DFT results

isolated Ge adatom on siloxane-terminated α-quartz SiO2(0001) by transition-state theory on PBEsol with r2SCAN+rVV10's prefactor (remark: the same calculation in r2SCAN+rVV10 missed its lab check on barriers) → per-path rate constant for hopping in the lowest-barrier direction at 25 °C 1.4e+09 s⁻¹, per-path rate constant for hopping in the lowest-barrier direction at 100 °C 6.4e+09 s⁻¹, per-path rate constant for hopping in the lowest-barrier direction at 250 °C 3.6e+10 s⁻¹, per-path rate constant for hopping in the lowest-barrier direction at 400 °C 9.4e+10 s⁻¹
rhombohedral LaAlO3, strontium replacing lanthanum by DD-RSH-CAM (remark: a lower state may be missing; a further charge may be stable; this method missed its lab check) → highest stable charge q 1 e, minimum stable charge state -1 e
hexagonal wurtzite ZnO(0001) surface hydroxylated with 5.6 bridge-bonded OH per nm², reaction O-ZnEt* + H2O2 → O-Zn(OEt)* + H2O (oxidant's insertion; following O-H* + ZnEt2 → O-ZnEt* + C2H6; the grafted Zn is bonded to one O and one OH of the surface), 1.08 nm² cell by rev-vdW-DF2//r2SCAN+rVV10 (remark: not checked against measurements; other bonds change too; the polar slab has an unscreened field) → reaction energy ΔE, separated reactants → separated products -3.58 eV, energy of the adsorbed products relative to the separated reactants, before desorption -4.76 eV, desorption energy of the gaseous product 1.18 eV
θ-Al2O3, complex formed by a hydrogen interstitial defect and fluorine replacing oxygen, charge -1, spin 1/2, on the O site with 3 Al at a mean 1.83 Å, about C1 symmetry, nucleus: H with 2 Al at 1.65 to 1.66 Å, part of the defect, 2.86 Å from the atom with the most spin by r2SCAN on HSE06 geometries (remark: this charge is never the stable one) → isotropic ¹H HFCC a_iso 13.6 MHz, ¹H anisotropic hyperfine constant b (A∥ = a + 2b) 4.03 MHz, integrated spin magnetization in the atom's Voronoi volume 0.030 electrons
hexagonal La2O3 (space group P-3m1), complex formed by a hydrogen interstitial defect and yttrium replacing lanthanum, in its lowest form at each charge by DD-r2SCAN (remark: not checked against measurements) → relaxation volume of the defect with charge +1, electron chemical potential at the VBM -1.4 Å³, relaxation volume at charge +1, Fermi level at the bottom of the conduction band -0.9 Å³, linear strain dependence of the formation energy under in-plane biaxial tension on (001), defect charge +1, Fermi level pinned at the valence band edge 8 meV/%, lowest slope of formation energy vs. tensile strain among defect orientations, uniaxial stress along [100], charge +1, Fermi level at the valence band maximum -33 meV/%, maximum strain derivative of the defect formation energy over orientations, uniaxial tension along [100], charge state +1, Fermi level at the VBM 28 meV/%
interstitial O near the interface of amorphous HfO2 on amorphous InGaZn4O7, 0.1 Å into the amorphous HfO2 from interface 2, bonded to 1 O at charge +2, bonded to 2 Hf + 1 In at charge -2 by HISS (remark: one site in one model; the same calculation in HSE06 missed its lab check) → defect effective U parameter centered on charge state +1 0.76 eV
diamond-cubic Ge, substitutional molybdenum atom, at the measured lattice, charge 0, spin 1, about Td symmetry, nucleus: Ge with 3 Ge at 2.45 Å and 1 Mo at 2.49 Å, 2.49 Å from the atom with the most spin, mean of 4 alike by r2SCAN on HSE06 geometries → integrated spin magnetization in the atom's Voronoi volume -0.014 electrons
substitutional Cl on Co sites at the Σ11 (113)[1-10] symmetric tilt grain boundary of fluorite-type CoSi2, one solute atom per 0.94 nm² by DFT (PBEsol) (remark: not checked against measurements; the solute relaxes over 1 Å off that site) → minimum segregation energy over all sites, relative to a substitutional site in bulk CoSi2 (negative if bound) -0.67 eV
bare Pt(111), reaction AlMe2(OiPr) → AlMe(OiPr)* + Me* (dissociative adsorption), 1.07 nm² cell by RPBE//r2SCAN+rVV10 (remark: r2SCAN+rVV10 missed its lab check on barriers; a higher saddle may lie on the way; a lower path may exist; its electronic state is in doubt; the saddle covers only a later part of the step; the saddle covers only part of the step) → reverse activation barrier Ea(rev) 0.39 eV
a-HfO2/a-InGa3Zn2O8 stack, added F atom (bonded to 3 Hf at 2.20 to 2.31 Å; 2.1 Å into the amorphous HfO2 from the interface) at an O vacancy with added 2 F (charge +2; 1.5 Å into the amorphous HfO2 from the interface) in a stack by PBEsol ΔSCF on HSE06 geometries (remark: atoms' shifts narrowly missed their lab check; one small model of the interface; includes a wider rearrangement of the stack) → core-level F 1s binding energy (on a scale that puts the mean O 1s line of the amorphous HfO2 at 531 eV, calibrated to one measured line of each element) 686.48 eV
LaF3(0001) surface, ligand transfer F* + SOCl2 → Cl* + SOFCl, which hands Cl to a top La atom (originally bonded to 9 F), 1.33 nm² cell by ωB97M-V//r2SCAN+rVV10 (remark: not checked against measurements) → adsorption energy before reaction (negative if bound) -0.80 eV, overall reaction energy, separated reactants to separated products -0.38 eV, ΔE from separated reactants to adsorbed products, prior to desorption -0.93 eV, product desorption energy 0.56 eV
Mn_i in amorphous InGaZnO4, charge +3, Fermi level at mid-gap, mean over cells' lowest sites by r2SCAN meta-GGA (remark: not checked against measurements; a learned potential made the glass) → solution energy with respect to elemental bulk Mn -3.96 eV, solution energy relative to an isolated Mn atom -7.18 eV
gas-phase reaction of the precursor Rh(hfac)(CO) with the co-reactant CH3CH2I, giving Rh(C2H5)(hfac)I(CO) by oxidative addition, hfac: hexafluoroacetylacetonate by transition-state theory with Eckart tunneling on r2SCAN-D4//ωB97X-D3(BJ) (remark: the same calculation in ωB97M-V missed its lab check on rates; overstated, as the saddle lies below the reactants; may be far slower at low pressure; backside and radical paths weren't searched) → log₁₀ of the second-order rate constant (cm³ molecule⁻¹ s⁻¹) in the infinite-pressure limit at 100 °C -9.7, log₁₀ of the second-order rate constant (cm³ molecule⁻¹ s⁻¹) in the infinite-pressure limit at 200 °C -9.6, log₁₀ of the second-order rate constant (cm³ molecule⁻¹ s⁻¹) in the infinite-pressure limit at 300 °C -9.8, log₁₀ of the second-order rate constant (cm³ molecule⁻¹ s⁻¹) in the infinite-pressure limit at 400 °C -10.4
SnCl2·(CH3)3CNH2 reactant complex preceding gas-phase protolysis to Sn((CH3)3CNH)Cl + HCl, singlet by ωB97X-D3(BJ) → hydrogen–chlorine distance for the bond that the reaction forms 2.68 Å, MBO of the H–Cl bond that forms in the reaction 0.03
hafnium oxide (HfO2), Hf knock-on, monoclinic baddeleyite structure, axes a < b < c, β = 99°, bonded to 7 O, 192-atom cell at 0 K, kicked about 3° off [001], 31° from pointing at a bonded neighbour, on a line that passes 1.1 Å from the O atom 1.8 Å ahead, one trajectory after a recoil of 39.1 eV by r2SCAN molecular dynamics → number of hafnium vacancies remaining 1, number of oxygen vacancies remaining 0.00, number of displaced atoms remaining (interstitial, off-site or antisite) 1, number of replacement atoms (excluding antisites) 0.00, final displacement of the primary knock-on atom 3.3 Å
reaction Ni(iPr-amd)2* → Ni(CH3CH(CH2)NC(CH3)NCH(CH3)CH3)(iPr-amd)* + H* on Al/Ni-terminated NiAl(110) precovered with 2.4 CH3 per nm², 1.64 nm² cell, iPr-amd: N,N'-diisopropylacetamidinate by harmonic transition-state theory on RPBE//rev-vdW-DF2 (remark: any barrier to entering the layer is left out; DFT didn't follow the whole path; may be too fast, as any rise to the separated fragments isn't counted) → log10 of the reactive sticking coefficient at 300 °C, neglecting site blocking by the layer -27.9
amorphous InGaZnO4 containing an H_i defect, 62 sampled sites that can trap electrons, Fermi level at the conduction band minimum by HSE06 (relaxed in HSE06) (remark: a learned potential made the glass) → fraction of sites with stable charge state +1 100 %
Al substituting for Mo at the (112)[1-10] symmetric tilt grain boundary in C11b MoSi2, 1.22 solute atoms per nm² by RPBE (remark: not checked against measurements) → minimum E_seg with respect to an equivalent bulk MoSi2 site (negative if bound) -1.13 eV
cubic titanium carbide (TiC) (space group Fm-3m), iron diffusion via vacancies, on C's site, paired with a vacancy of C by r2SCAN meta-GGA → QTAIM charge of Fe in the ground-state configuration -0.79 e, magnetic moment of Fe in the lowest-energy state 1.47 μ_B, defect-induced volume change upon relaxation, lowest-energy state 11.3 Å³, nearest iron-titanium separation in the lowest-energy state 2.09 Å, nearest iron-carbon separation in the lowest-energy state 2.21 Å
V_O filled by one H in amorphous Ga-Sn-O, Ga:Sn = 1:1, charge 0, with H bonded to Ga at 1.60 Å, Sn at 2.16 Å, and 2.52 Å from the nearest O by r2SCAN meta-GGA (remark: a learned potential made the glass) → net charge on H by Bader partitioning -0.41 e
amorphous In-Ga-Zn oxide (In:Ga:Zn = 1:2:1), O atom (bonded to 1 In, 1 Ga and 2 Zn; 2.63 Å from the defect) at an O vacancy (charge 0; the missing O was bonded to 2 In and 1 Ga; nearest metals Zn at 1.5 Å, Ga at 1.8 Å, In at 2.2 Å, In at 2.4 Å and In at 3.7 Å) by r2SCAN meta-GGA (remark: not checked against measurements; a learned potential made the glass; with the core hole its sign may differ) → initial-state chemical shift of the O 1s binding energy from its mean in the defect-free film 0.41 eV, initial-state contribution to the O 1s binding energy shift, referenced to the same atom with no defect present -0.03 eV
substitutional Zr on one Al site 1.1 Å below the Al-terminated Al3Ti(110) surface by rev-vdW-DF2 → height of the zirconium atom over the uppermost atoms of the pristine surface -1.21 Å, Zr off-centering distance 0.10 Å, d_min(Zr–Ti) 2.75 Å, d_min(Zr–Al) 2.87 Å, atoms-in-molecules (AIM) charge of zirconium 0.49 e, maximum host-atom displacement 0.10 Å
amorphous indium gallium oxide (In:Ga = 1:2 in atomic ratio) with interstitial hydrogen, 180-atom sample no. 1 by r2SCAN + transition-state theory (remark: a learned potential made the glass; the activation energy is too high, to judge by measurements) → log10 D_eff [cm²/s] (T = 100 °C, EF = CBM, trapping at q = -1) -19.3, log10 D_eff [cm²/s] (T = 200 °C, EF = CBM, trapping at q = -1) -15.5, log10 D_eff [cm²/s] (T = 300 °C, EF = CBM, trapping at q = -1) -13.1, log10 D_eff [cm²/s] (T = 400 °C, EF = CBM, trapping at q = -1) -11.3
adjacent Hf_W–O_Se complex in free-standing monolayer 2H-WSe2 by rev-vdW-DF2 (remark: a lower bound, as the guest's own compounds aren't counted; not checked against measurements) → energy to form the neutral defect at the W-rich limit, taking Hf from its hcp phase and O from gaseous O2 -3.81 eV, energy to form the neutral defect at the Se-rich limit, taking Hf from its hcp phase and O from gaseous O2 -4.55 eV
β-Ga2O3, complex formed by calcium replacing gallium and aluminum replacing gallium, charge +1, spin 1, on the Ga site with 6 O at a mean 2.00 Å and the Ga site with 6 O at a mean 2.00 Å, about C1 symmetry, nucleus: Ga with 4 O at 1.80 to 1.90 Å, 1.9 Å from the atom with the most spin by r2SCAN on HSE06 geometries (remark: the isotropic part lacks core polarization; in a test radical the isotropic part was over 25% off the all-electron value) → A_iso(⁶⁹Ga) -38.6 MHz, Ga-69 dipolar hyperfine constant A_dip (A∥ = A_iso + 2A_dip) 0.82 MHz
amorphous Ga-Zn oxide (Ga:Zn = 2:1), O atom (bonded to 2 Ga and 1 Zn; 2.81 Å from the defect) at interstitial H (charge -1; as H on metal; nearest metals Ga at 1.7 Å, Ga at 1.8 Å, Zn at 2.7 Å, Zn at 3.0 Å and Ga at 3.1 Å) by LAK on r2SCAN geometries (remark: such values missed their lab check; a learned potential made the glass; usually not the lowest form at this charge) → ¹⁷O quadrupolar coupling constant C_Q 4.94 MHz
interstitial-type H defect near the boundary of non-crystalline La2O3 on non-crystalline SiO2, 1.6 Å into the amorphous La2O3 from interface 2, bonded to 1 La + 1 O at charge +1, bonded to 3 La at charge -1 by HSE06 hybrid DFT (remark: one site in one model; a metastable level; the H stays a proton, with its electrons on the stack's own atoms; this method missed its lab check) → (+1/0) charge transition level above the a-La2O3 VBM 4.17 eV, EC − Et (+1/0, a-La2O3) 0.55 eV, (+1/0) charge transition level above the a-SiO2 VBM 6.31 eV, EC − Et (+1/0, a-SiO2) 1.16 eV, (0/-1) charge transition level above the a-La2O3 VBM 2.27 eV, EC − Et (0/-1, a-La2O3) 2.46 eV
Si-I, complex formed by a nickel interstitial defect and a substitutional tin atom, charge +1, spin 1/2, about Cs symmetry, nucleus: Ni with 5 Si at 2.26 to 2.38 Å and 1 Sn at 2.52 Å, part of the defect and with the most spin by r2SCAN on HSE06 geometries (remark: transition-metal guests' couplings missed their lab check; sensitive to the k-mesh; the orbital term is left out, and may be large) → axial nickel-61 hyperfine coupling constant b (convention A∥ = a + 2b) 15.4 MHz
the gas-phase addition WO2Cl2 + GeH4 → W(GeH3O)(OH)Cl2 by PBE0-D3(BJ)//ωB97X-D3(BJ) (remark: not checked against measurements; strong spin-orbit coupling is left out) → enthalpic barrier at 298 K from infinitely separated reactants along the singlet reaction path 194.1 kJ mol⁻¹
oxidation of the Si-Si bond of cluster-model SiGe, Si(OH)3-Si(SiH3)2GeH3, by the HO2⁻ ion in water, 3 further explicit waters, etchant at 1 mol/L, multistep oxidation by ωB97M-V/SMD//B3LYP-D4 (remark: this method missed its lab check; the change with temperature is unreliable) → free energy of activation ΔG_act (80 °C, max. rise from reactants or any prior minimum) 40.3 kJ mol⁻¹, lg(k/s⁻¹) per bond from Eyring theory at 80 °C and c(etchant) = 1 mol/L 6.9
gas-phase protolysis Ni(CH2CHCH2)Cp + HBr → Ni(CH2CHCH2)Br + CpH by r2SCAN-D4//ωB97X-D3(BJ) (remark: the same calculation in ωB97M-V missed its lab check on activation energies; the saddle lies below the separated products) → enthalpic barrier at 298 K from infinitely separated reactants along the singlet reaction path 21.5 kJ mol⁻¹
HI* → H* + I*, CoAl(110), Al/Co-terminated, 3.3 I·nm⁻² pre-adsorbed, 0.91 nm² cell by r2SCAN+rVV10//rev-vdW-DF2 (remark: not checked against measurements; the slab's lower magnetic state isn't used) → ΔEr (each adsorbed species calculated separately) -2.76 eV